DFT results

ScMgAu2Zn2 (P-3m1); DFT-r2SCAN; interband ε2 at 3 eV: 9.1; interband ε2 at 5 eV: 6.3
SrGa2I8 (C2/m); r2SCAN shifted to the HSE06 gap with spin–orbit coupling; lowest photon energy with direct absorption coefficient α_dir ≥ 1 μm⁻¹: 3.13 eV; calculated absorption onset energy minus bandgap: 0.12 eV; lowest photon energy with direct absorption coefficient α_dir ≥ 10 μm⁻¹: 3.67 eV; linear absorption coefficient (direct transitions, 589 nm): 0.00 per μm; ideal solar conversion efficiency of a 0.5 micron thick PV cell without phonon-assisted absorption: 3.2 %
ScFeC (Cmmm); DFT-r2SCAN; DOS at EF: 0.46 per eV per atom
InCrSn2Cl8 (P-1); r2SCAN+U+rVV10; average Bader volume of In: 30.7 Å3; average Bader volume of Cr: 9.1 Å3; average Bader volume of Sn: 23.7 Å3; average Bader volume of Cl: 28.5 Å3
Zr4CoNi3 (Pmm2); DFT-r2SCAN; nearest-neighbour Ni–Ni distance: 2.61 Å; NN Zr–Co separation: 2.65 Å; NN Zr–Ni separation: 2.65 Å
Sr3Ir4Si4 (Immm); DFT-r2SCAN; interband ε2 at 0.5 eV: 47; interband ε2 at 0.75 eV: 45; interband ε2 at 1 eV: 30; interband ε2 at 1.25 eV: 26; interband ε2 at 1.5 eV: 20; interband ε2 at 2 eV: 18
ScPt3In2 (Cmmm); DFT-r2SCAN; R(450 nm): 51 %; R(550 nm): 57 %; R(633 nm): 57 %; R(650 nm): 57 %
C14H12O4S (Cc); r2SCAN+rVV10; volume per atom: 9.5 Å³ per atom
Mg14FeVO16 (P4/mmm); r2SCAN+U; n(Fe 3d) per atom summed over filled states: 6.2; occupied Fe 3d band center relative to the valence band maximum: -4.53 eV; n(V 3d) per atom summed over filled states: 3.6; occupied V 3d band center relative to the valence band maximum: -1.09 eV; n(O 2p) per atom summed over filled states: 5.5; occupied O 2p band center relative to the valence band maximum: -5.01 eV
TlFeCl5 (P-1); r2SCAN+U+rVV10; NN Fe–Cl separation: 2.18 Å; NN Tl–Cl separation: 2.36 Å
Mg6CdZnO8 (P4/mmm); DFT-r2SCAN; Vzz(Cd): 7.82 ×10²¹ V/m²; Cd quadrupolar asymmetry parameter ηQ: 0.00; Vzz(Zn): -0.45 ×10²¹ V/m²; Zn quadrupolar asymmetry parameter ηQ: 0.00; absolute value of eQV_zz/h at the zinc nucleus: 1.34 MHz; highest nuclear quadrupole resonance frequency of zinc: 0.402 MHz
Sr3W2N6 (I4/mmm); DFT-r2SCAN; CIE L*: 61; a*: 0.00; CIELAB b*: -4; C* (CIELAB color): 4
ordered SrSn0.25Si0.75 (Pmm2); DFT-r2SCAN; average interband ε₂ between 800 and 2500 nm: 8.2
Ca3Au3Zn8 (Immm); DFT-r2SCAN; DOS at EF: 0.41 per eV per atom
KPuO2(AsO4) (P-1); DFT-r2SCAN; formation energy from the elements: -2.19 eV/atom
Pd6Bi2Te (Immm); DFT-r2SCAN; CIE L*: 76; a*: -1; CIELAB b*: 6; C* (CIELAB color): 6